First-principles data

orthorhombic calcium orthosilicate (Ca2SiO4) (Pna21) by hybrid DFT (HSE06) => calculated E_g 6.09 eV
monoclinic strontium silver tantalum oxide Sr4AgTa3O12 (P21/c) by DFT (r2SCAN) => calculated E_g 1.23 eV
triclinic ordered Hf0.75Zr0.25O2 (P-1) by an optimally tuned hybrid with spin-orbit coupling => calculated E_g 6.22 eV
arsenolite (arsenic(III) oxide) by DD-RSH-CAM with spin-orbit coupling => calculated E_g 6.96 eV [experiment: band gap = 4.0 eV (senarmontite type)]